Calculated properties

At the r2SCAN+rVV10 level, ZrCuNaS3 in Cmcm shows a heat of formation of -1.42 eV atom⁻¹.
According to r2SCAN+rVV10, Mg2SrRaSe4 in Cm has a volume of 28.8 A^3/atom.